We ran HSE06+D3 on AlCuTe<sub>2</sub> (Pm) (remark: doubtful) and found that its atomic volume is 26.5 Å³/atom.

When Y<sub>6</sub>SbTe<sub>3</sub>S<sub>2</sub> (C2/m) is calculated with r2SCAN+rVV10, the atomic volume is 26.3 Å³/atom.